Within DFT-PBE, Li2Hg2O2BrCl (Pmma) is found to have an energy relative to competing phases of -5 meV/atom.
LaIrH6 (Pa-3) was studied in DFT-r2SCAN, where its energy relative to competing phases equals -86 meV/atom.
Li4Fe3MoO8 (R-3m) was studied in r2SCAN+U, where its energy relative to competing phases equals 20 meV/atom.
Within r2SCAN+rVV10, PtZrSe2S2 (R-3m) is found to have an energy relative to competing phases of 9 meV/atom.